Calculated properties

r²SCAN+rVV10 run on polar o-Hf0.5Zr0.5O2 with 3.12% of the cations replaced by Mn and 1.56% of the O sites left vacant as compensation, zero external stress, random alloy modelled by one Zr16Hf15MnO63 SQS finished: mean Z* of Mn = 2.45 e, mean Z* of Hf = 5.23 e, mean Z* of Zr = 5.31 e, mean Z* of O = -2.63 e
r²SCAN+rVV10 run on t-HfO2:Mn (P42/nmc) with 3.12% Mn on the cation sublattice and 1.56% charge-compensating V_O on the O sublattice, zero external stress, random alloy modelled by one Hf31MnO63 SQS (remark: the cell is held, and may deform if free) finished: mean Z* of Mn = 2.50 e, mean Z* of Hf = 5.23 e, mean Z* of O = -2.61 e